DFT results

TaNBr [Pmmn] (compare: mixture) was studied in RPBE, where its bandgap computed using the RPBE functional equals 0.00 eV. Li5Au8Sn3 [Pm-3m] was studied in GGA-PBEsol, where its cell volume per atom equals 16.7 Å^3/atom. HfZrO4 [P-4m2] was studied in GGA-PBEsol, where its density equals 8.38 g/cm3. La4CH2Br2 [R-3m] was studied in r²SCAN, where its density equals 5.93 g/cm3, its energy above the convex hull of competing phases equals 33 meV atom⁻¹, its cohesive energy of the solid equals 4.48 eV/atom and its N(E_F) equals 0.57 per eV per atom.